DFT results

Crystal  Space group  Case  observed  Theory  Remark  EA [eV]
orthorhombic Ga<sub>2</sub>Al<sub>3</sub>P<sub>2</sub>As<sub>3</sub>(100)  Imm2, #44  7.9 Å film  -  TPSS  -  4.20
diamond cubic Si  Fd-3m  (001) surface, 15.0 Å film, hydrogen-capped  -  PBE  -  3.91
WMoS2Te2  Cm  sheet, 1 layer  -  LDA  -  3.87
rhombohedral InCu<sub>3</sub>O<sub>2</sub>(0001)  R-3m, #166  13.0 Å film  -  PBEsol  -  4.13
monoclinic GST(010)  Cm, #8  12.0 Å film  -  r²SCAN  -  4.01
Al2NP  R3m  (11-20) surface, 6.9 Å film  -  PBEsol  -  3.95
indium nitride(11-20)  -  5.4 Å film  InN (P63mc): electron affinity = 5.7 eV  r²SCAN  -  4.75
InB<sub>2</sub>N<sub>3</sub>  -  sheet  -  LDA  -  2.19
rhombohedral AlGaO<sub>3</sub>(11-20)  R3c, #161  4.9 Å film  -  PBE+D4  -  4.57
rhombohedral BiSbSTe<sub>2</sub>  R3m, #160  sheet, 1 layer  -  PBE+D3(BJ)  doubtful  4.83
Ga2AlNAs2  Imm2  (010) surface, 7.7 Å film  -  PBE  -  4.25
ScBiSSeTe  -  neutral Se-on-S antisite (SeS) (next to 2 Bi and 4 Sc) in a sheet, 20-atom cell  -  PBEsol  doubtful  4.93